At the ωB97M-V//ωB97X-D3(BJ) level, the gas-phase dissociative ionization e⁻ + HfCl4(AsH3) → HfCl3(AsH3) + Cl⁺ + 2 e⁻ (remark: not checked against measurements) shows a thermodynamic threshold energy at 0 K of 18.10 eV.

At the CCSD(T)//ωB97X-D3(BJ) level, the gas-phase dissociative electron attachment e⁻ + AuMe(CNMe) → AuMe⁻ + CNMe (CNMe: methyl isocyanide) (remark: not checked against measurements) shows a thermodynamic threshold energy at 0 K of 1.18 eV.

According to PBE0-D3(BJ)//ωB97X-D3(BJ), the gas-phase dissociative electron attachment e⁻ + InH(OMe) → In(OMe) + H⁻ (remark: not checked against measurements) has a thermodynamic threshold energy at 0 K of 0.28 eV.

According to r2SCAN-D4//ωB97X-D3(BJ), the gas-phase EI fragmentation C2H5Br + e⁻ → [C2H5]⁺ + Br + 2e⁻ (parent molecule: bromoethane) has a thermodynamic threshold energy at 0 K of 11.11 eV.

According to B2GP-PLYP-D3(BJ)//ωB97X-D3(BJ), the electron-induced loss of a singly charged iodine cation from gas-phase SiI2 leaving neutral SiI and 2 free electrons (remark: not checked against measurements) has a thermodynamic threshold energy at 0 K of 13.10 eV.

At the PBE0-D3(BJ)//ωB97X-D3(BJ) level, the gas-phase dissociative ionization e⁻ + AlH2Me → AlH2⁺ + CH3 + 2 e⁻ (remark: not checked against measurements) shows a thermodynamic threshold energy at 0 K of 10.57 eV.

According to ωB97M-V//ωB97X-D3(BJ), gas-phase H⁺ formation via e⁻ + SrH → Sr + H⁺ + 2e⁻ (remark: not checked against measurements) has a thermodynamic threshold energy at 0 K of 15.10 eV.

At the r2SCAN-D4//ωB97X-D3(BJ) level, the gas-phase ion-pair formation e⁻ + CH3CO → CH2=C=O⁺ + H⁻ + e⁻ (parent molecule: acetyl radical) (remark: not checked against measurements) shows a thermodynamic threshold energy at 0 K of 10.56 eV.

According to PBE0-D3(BJ)//ωB97X-D3(BJ), the gas-phase dissociative ionization e⁻ + Ru(CO)3(NCMe) → Ru(CO)2(NCMe) + CO⁺ + 2 e⁻ (NCMe: acetonitrile) (remark: not checked against measurements) has a thermodynamic threshold energy at 0 K of 15.77 eV.

According to CCSD(T)//ωB97X-D3(BJ), the gas-phase DEA reaction PH(OH) + e⁻ → P(OH)⁻ + H (remark: not checked against measurements) has a thermodynamic threshold energy at 0 K of 2.51 eV.

According to B2GP-PLYP-D3(BJ)//ωB97X-D3(BJ), the gas-phase dissociative ionization e⁻ + SnMe(OH)3 → Sn(OH)3⁺ + CH3 + 2 e⁻ (remark: not checked against measurements) has a thermodynamic threshold energy at 0 K of 10.93 eV.

At the CCSD(T)//ωB97X-D3(BJ) level, the electron-induced loss of a singly charged bromine cation from gas-phase CoOBr2 leaving neutral CoOBr and 2 free electrons (remark: not checked against measurements; some of this molecule's thresholds have a large triples correction) shows a thermodynamic threshold energy at 0 K of 13.05 eV.